Computed values

Compound	Space group	System	Functional	Remark	Result	measured
Mo3SSe2Te3	-	atomically thin sheet	MACE-MPA-0 (machine-learned potential)	doubtful: it includes the strain energy of another functional's geometry	ΔHf -0.32 eV per atom	-
OsRuB4	Pmm2	+1% biaxial strain in the (001) plane	rev-vdW-DF2	-	N(E) within ~0.2 eV of EF 0.217 states/eV per atom	-
Ge2FeTaO6	P4/mmm	-	PET-OMat-S (machine-learned potential)	-	softest optical mode frequency at q = 0 (negative if unstable) -265.6 cm⁻¹	-
h-TiAl2	-	+0.75% biaxial strain in the (001) plane	DFT-LDA	-	N(E) within ~0.2 eV of EF 0.440 states/eV per atom; E_strained − E_unstrained 1.112 meV per atom; mean in-plane stress σ∥ (positive = tensile) 1.719 GPa	-
BeZnS2	R3m	-	HSE06+D3(BJ)	-	computed energy band gap 3.83 eV	-
Pb2CuZnO4	P4/mmm	-	DFT-LDA	-	N(E) within ~0.2 eV of EF 0.110 states/eV per atom	-
hafnia	P42/nmc	-	GGA-PBEsol	doubtful	static dielectric constant ε0 61.5	HfO2 (phase not stated): static permittivity 24
GeSiO4	Pmn21	+4.5% shear strain between [001] and [100]	GGA-PBEsol	without LO-TO splitting	ω_max(Γ) 898 cm⁻¹	-
Fe2PdNi	P3m1	-	GGA-PBEsol	-	total magnetic moment per atom 1.56 μB/atom	-
HfZrSnS6	P3m1	+1% biaxial strain in the (0001) plane	PBE+D3(BJ)	-	strain perpendicular to the (0001) plane -0.518 %	-
B1 tantalum carbide	-	-	GGA-PBEsol	-	ΔHf -0.68 eV per atom	formation enthalpy -144.8 kJ/mol (face-centred cubic)
ZrSi4C3Ge2	P3m1	-	vdW-DF-cx	doubtful: it includes the strain energy of another functional's geometry	ΔHf 0.04 eV per atom	-